DFT (r2SCAN) gives the (211) face of MgMnB4 (space group Pbam) a surface energy per unit area of 2.1 J m⁻².

r2SCAN+U gives the (211) face of La4Cu2O9 (space group Pbcn) a surface energy per unit area of 1.1 J m⁻².